Computed values

We ran HSE (33% exact exchange) defect energies in mass action on CuI, doped with 10^15 cm⁻³ Li, grown at 150 °C with anion share 0.85 (remark: an upper limit) and found that its base-10 logarithm of the compensating charge per cubic centimeter is 12.
We ran r2SCAN on Nb-doped WS₂ (10^17 cm⁻³) grown at 900 °C with an anion share of 0 (remark: an upper limit) and found that its base-10 logarithm of the compensating charge per cubic centimeter is 12.